Formula, Case, Method, Remark, Result
conversion of the ring species cyclo[C(CHCH2)CHCHCHCHCH]* to cyclo[C(CHCH)CHCHCHCHCH]* with release of H* onto Mo(110), -, r2SCAN+rVV10//rev-vdW-DF2, not checked against measurements, reaction energy (each species adsorbed separately) -0.33 eV
"disordered RuO2 layer on Ru(0001), with 3.8 OH per nm² (a model of ruthenium's native oxide)", "reaction Ru(tmm)(CO)3 → Ru(tmm)(CO)2* + CO (Ru(tmm)(CO)3 = tricarbonyl(trimethylenemethane)ruthenium) at a full inhibitor layer of (dimethylamino)trimethylsilane (bound by SiMe3(NMe2) + H* → SiC3H9* + C2H7N; 2.5 per nm²), less one molecule per cell,, 1.57 nm² cell", optB88-vdW//r2SCAN+rVV10, not checked against measurements; its electronic state is in doubt; one patch of a glass that a learned potential made, reaction energy (from the separated reactants to the separated products) -0.65 eV
elementary step *PH → *H + *P on the Al/Ni-terminated (110) surface of NiAl, -, r2SCAN+rVV10//rev-vdW-DF2, not checked against measurements, reaction energy (each species adsorbed separately) -0.19 eV
reaction Ru(chd)(CO)3* → Ru(CO)3* + chd* on Ru(10-11), "chd: 1,3-cyclohexadiene", r2SCAN+rVV10//rev-vdW-DF2, this method puts whole depositions too far uphill; a ligand is bound by another atom than usual, reaction energy (each species adsorbed separately) -0.40 eV
the reaction BHOC(CH3)(CHC(CH3)(O))* → acac* + BH* on Ir(211), acac: acetylacetonate, optB88-vdW//rev-vdW-DF2, not checked against measurements, reaction energy (each species adsorbed separately) -0.24 eV
CH3C(CH)CH2* dissociation to CH3C(CH)CH* + H* over ε-TaN(10-11) with N termination, -, rev-vdW-DF2, not checked against measurements, reaction energy (each species adsorbed separately) -0.62 eV
dissociation of adsorbed SiF3 into adsorbed SiF2 and F on Rh(211), -, rev-vdW-DF2, not checked against measurements, reaction energy (each species adsorbed separately) 0.36 eV
bond scission in Mo(NH)(OH)Cl2* to give Mo(NH)Cl2* and OH* on a β-Mo2N(001) slab terminated by Mo and N atoms, -, RPBE//rev-vdW-DF2, this method puts whole depositions too far uphill; the program warned about an electronic state, reaction energy (each species adsorbed separately) 0.80 eV
reaction TiCl4* + Al* → TiCl3* + AlCl* on Al-terminated γ-TiAl(110), -, RPBE//rev-vdW-DF2, this method puts whole depositions too far uphill; may include the slab's own magnetism, reaction energy (each species adsorbed separately) -0.64 eV
bare wurtzite ZnO(10-10), "etch step HF(g) → F (on 1 Zn) + H (on 1 O) (HF splitting its H-F bond, starting over Zn and O), 1.34 nm² cell", r2SCAN+rVV10, not checked against measurements, reaction energy (from the separated reactants to the product) -1.55 eV
CH2CC* + O* → CHCC* + OH* on Ni(111), -, optB88-vdW//rev-vdW-DF2, not checked against measurements, reaction energy (each species adsorbed separately) 0.41 eV
reaction Sc(CH3CH(CH2)CH3)I2* → Sc(CH3C(CH2)CH3)I2* + H* on Al/Sc-terminated Al3Sc(111), -, optB88-vdW//rev-vdW-DF2, this method puts whole depositions too far uphill, reaction energy (each species adsorbed separately) -0.01 eV
Si22C22O33H66 model of organosilicate glass (SiCOH) with a methyl-to-silicon ratio of 1, "reaction Si-O + H2O → Si-OH + H-O of one molecule with one Si-O bond, one typical bond, r = 1.62 Å, θ(Si–O–Si) = 168°, nearest neighbors of attacked Si: 3 O and 1 C, of leaving O: 2 Si", rev-vdW-DF2 on r2SCAN+rVV10 geometries, the same calculation in r2SCAN+rVV10 missed its lab check on reaction energies; the glass is a bond-switching model, "reaction energy (from the free gas and the empty glass, negative if favourable) -0.05 eV"
SiH4* + Br* → SiH3* + HBr* on Si-terminated NbSi2(10-12), -, rev-vdW-DF2, not checked against measurements, reaction energy (each species adsorbed separately) 1.25 eV
amorphous SiO2 with 4.1 OH per 100 Å² of surface, "reaction O-H* + Hf(MeCp)2Me(OMe) → O-Hf(MeCp)2Me* + MeOH (Hf(MeCp)2Me(OMe) = methoxo(methyl)bis(methylcyclopentadienyl)hafnium) at a full inhibitor layer of (dimethylamino)trimethylsilane (bound by SiMe3(NMe2) + H* → SiC3H9* + C2H7N; 2.8 per nm²), less one molecule per cell,, surface cell area 1.45 nm²", rev-vdW-DF2//r2SCAN+rVV10, not checked against measurements; one patch of a glass that a learned potential made; the slab has a lower form, reaction energy (from the separated reactants to the adsorbed products) -0.16 eV
"Si(111), with one H on each top Si atom", "etch step (*Si)GeH2Cl → *SiCl + GeH2(g) (GeH2 leaving), 1.15 nm² cell", r2SCAN+rVV10, this method missed its lab check on desorption, reaction energy (to the separated products) 2.01 eV